At the MACE-MPA-0 (machine-learned potential) level, L12 Fe3Ga (uniaxial strain ∥ [111]: -0.75%) shows an energy difference ΔE with respect to the unstrained lattice of 0.511 meV/atom and a uniaxial stress (tension positive) of -1.796 GPa.
According to DFT (PBEsol), Pb6S5Se (C2/m) (-1.6% uniaxial strain along [100]) has an energy difference ΔE with respect to the unstrained lattice of 1.321 meV/atom and a uniaxial stress (tension positive) of -0.922 GPa.